1. SnO$_2$ (001) in Fd$\bar{3}$m, no. 227, 8.9-Å-thick slab: rigid-ion Morse (force field) surface formation energy 1.31 J/m^2